According to optB88-vdW//rev-vdW-DF2, N₂H₄(ads) → NH₂NH(ads) + H(ads) on Ir(111) at a F precoverage of 7.8 nm⁻² (simulation cell of 1.03 nm² in the surface plane) (remark: the same calculation in rev-vdW-DF2 missed its lab check on clean surfaces' barriers; the barrier may be too high, as the path starts above the reactants' lowest state) has an activation energy (Ea) relative to the adsorbed reactant state of 1.74 eV, a reverse activation barrier from the separately adsorbed products of 1.11 eV and a ΔETS relative to the clean surface (gas-phase reference for both) of -1.11 eV.

At the RPBE//rev-vdW-DF2 level, HCHO* -> HCO* + H* on RhSi(011) with the MnP structure, Si-terminated, in the b < a < c setting shows an activation energy (Ea) relative to the adsorbed reactant state of 0.96 eV and an apparent activation barrier, referenced to the gas-phase reactant of 0.00 eV.

According to optB88-vdW//rev-vdW-DF2, the reaction Ru(chd)(CO)3* → Ru(chd)(CO)2* + CO* on Ru(0001) (chd: 1,3-cyclohexadiene) (remark: the same calculation in rev-vdW-DF2 missed its lab check) has an activation energy (Ea) relative to the adsorbed reactant state of 0.11 eV and an apparent activation barrier, referenced to the gas-phase reactant of -3.34 eV.

According to optB88-vdW//rev-vdW-DF2, the decomposition of surface-bound H₂ to 2 surface-bound hydrogen atoms on the Mo(110) facet (remark: the same calculation in rev-vdW-DF2 missed its lab check; it probably has a faster way to split) has an activation energy (Ea) relative to the adsorbed reactant state of 0.09 eV and an apparent activation barrier, referenced to the gas-phase reactant of -0.27 eV.

At the r2SCAN+rVV10//rev-vdW-DF2 level, the decomposition of surface-bound NH₂NH to surface-bound NH₂N and hydrogen adatom on Rh(111) (remark: the same calculation in rev-vdW-DF2 missed its lab check; the slab's lower magnetic state isn't used) shows an activation energy (Ea) relative to the adsorbed reactant state of 1.29 eV.

According to optB88-vdW//rev-vdW-DF2, the reaction Al(hfac)(CH3)2* → Al(CH3)2* + hfac* on Al-terminated θ-CuAl2(001) (hfac: hexafluoroacetylacetonate) (remark: the same calculation in rev-vdW-DF2 missed its lab check) has an activation energy (Ea) relative to the adsorbed reactant state of 0.82 eV and an apparent activation barrier, referenced to the gas-phase reactant of -1.93 eV.

At the optB88-vdW//rev-vdW-DF2 level, the reaction Al(CH3)* → Al* + CH3* on Al/Ni-terminated NiAl(110) precovered with 12.8 Al per nm² (simulation cell of 0.94 nm² in the surface plane) (remark: the same calculation in rev-vdW-DF2 missed its lab check on clean surfaces' barriers) shows an activation energy (Ea) relative to the adsorbed reactant state of 0.67 eV and a ΔETS relative to the clean surface (gas-phase reference for both) of -0.43 eV.

At the r2SCAN+rVV10//rev-vdW-DF2 level, the elementary step CH₃C(CH₂)(CH₃)N* → CH₃C(CH₂)CH₃* + N* over the nitrogen-terminated (10-11) facet of ε-phase TaN (remark: the same calculation in rev-vdW-DF2 missed its lab check) shows an activation energy (Ea) relative to the adsorbed reactant state of 0.76 eV.

At the RPBE//rev-vdW-DF2 level, CNH₂* dissociation to NH₂* + C* over the Si-terminated C54-TiSi₂(111) slab shows an activation energy (Ea) relative to the adsorbed reactant state of 0.51 eV.

According to r2SCAN+rVV10//rev-vdW-DF2, MoOCl* → MoO* + Cl* on the Si-terminated (10-11) surface of hexagonal MoSi₂ (remark: the same calculation in rev-vdW-DF2 missed its lab check) has an activation energy (Ea) relative to the adsorbed reactant state of 0.91 eV.

At the optB88-vdW//rev-vdW-DF2 level, decomposition of surface-bound RuH₂(PF₃)₄ to RuH(PF₃)₄* and H* on Ru/Si-terminated CsCl-type RuSi (110) (remark: the same calculation in rev-vdW-DF2 missed its lab check) shows an activation energy (Ea) relative to the adsorbed reactant state of 0.28 eV and an apparent activation barrier, referenced to the gas-phase reactant of -0.69 eV.